DFT results

RPBE run on diffusion of the interstitial O along the coincidence interface of Al-terminated θ-CuAl2(001) with TiN(001), coincidence-site match of 1:4 surface cells, θ = 0°, TiN strain 0.3%, 0.3% (remark: the same calculation in r2SCAN missed its lab check; an idealized interface) finished: defect formation energy at the boundary minus that of the same defect in bulk CuAl2 = -0.26 eV
RPBE run on diffusion of the interstitial H along the Σ5 (310)[001] symmetric tilt grain boundary in θ-CuAl2 (remark: not checked against measurements) finished: defect formation energy at the boundary minus that of the same defect in bulk CuAl2 = 0.03 eV